| Formula | Space group | Case | Functional | Result |
|---|---|---|---|---|
| BeCdZnSe3 (beryllium cadmium zinc selenide) | P3m1, No. 156 | (11-20) slab, d_slab = 7.9 Å | PBEsol+D3(BJ) | calculated band gap Eg 1.92 eV |
| Pt2Mo-type Ni2V(110) surface | Immm, No. 71 | d_slab = 10.2 Å | r2SCAN | DOS within ~0.2 eV of EF 0.865 states/eV per atom |
| Nb2CN(110) surface | P4/mmm, No. 123 | d_slab = 8.8 Å | PBEsol | DOS within ~0.2 eV of EF 0.502 states/eV per atom |
| TaNb4N5 (tantalum niobium nitride) | P-6m2, No. 187 | - | PBEsol | elastic tensor component C33 818.8 GPa; elastic tensor component C44 238.1 GPa; Hill-averaged Poisson ratio 0.224 |
| diamond cubic Si | Fd-3m | (111) surface, 15.8 Å film, hydrogen-capped | PBE | conduction band minimum below the vacuum level 3.83 eV |
| InGaAl2Sb4 | Cm | (010) surface, 11.0 Å film | r2SCAN | calculated smallest valence-to-conduction band gap at the same k-point 0.959 eV |
| Sc2CO(10-10) surface | R-3m, No. 166 | d_slab = 4.6 Å | PBEsol | work function 3.81 eV |
| VTaC2 (vanadium tantalum carbide) | P4/mmm, No. 123 | (110) slab, d_slab = 4.4 Å | PBE | E_surf 1.52 J m⁻² |